DFT results

formula & space group & functional & result \\
\hline
HfZrNi & Fmmm & r2SCAN meta-GGA & electrons per atom (filled shells, Hf 5d) 3.1; band centre from the Fermi level (filled shells, Hf 5d) -1.74 eV; electrons per atom (filled shells, Zr 4d) 3.2; band centre from the Fermi level (filled shells, Zr 4d) -1.59 eV; electrons per atom (filled shells, Ni 3d) 8.8; band centre from the Fermi level (filled shells, Ni 3d) -2.38 eV \\
SrCa$_2$Sb$_2$ & P$\bar{3}$m1, #164 & r²SCAN+rVV10 & energy of formation -1.24 eV per atom \\
C10H10CuN2O6P2 & P-1 & r²SCAN+rVV10 & site moments (Cu) 0.68 μB \\
Y$_2$W$_2$O$_9$ & P$\bar{1}$, #2 & r2SCAN meta-GGA & energy above hull 42 meV/atom; cohesive energy 6.81 eV/atom; density 7.16 g/cm³; formation energy with spin-orbit coupling -2.973 eV/atom \\